Calculated properties

| compound | case | functional | distortion energy of the surface on adsorption [eV] | adsorbate deformation energy [eV] | interaction energy (E_int) of the distorted fragments, adsorbate and surface [eV] | non-local van der Waals contribution to the adsorption energy [eV] |
|---|---|---|---|---|---|---|
| EtSH adsorbed on 4H-SiC(000-1), with one H on each top C atom | coverage 1.02 per nm², intact | r2SCAN+rVV10 | 0.00 | 0.00 | -0.30 | -0.22 |